Simulation summary

Ti2NbB6 [No. 166] was studied in r2SCAN, where its electron-phonon resistivity at 300 K equals 6 μΩ cm.